Formula  Case  Method  Hirshfeld atomic charge of Ga [e]  sum of Hirshfeld atomic charges within each CH3 ligand [e]  net Hirshfeld charge of the tetrahydrofuran ligand [e]
gaseous GaMe3(thf)  name: trimethyl(tetrahydrofuran)gallium  ωB97X-D3(BJ)  0.40  -0.22  0.25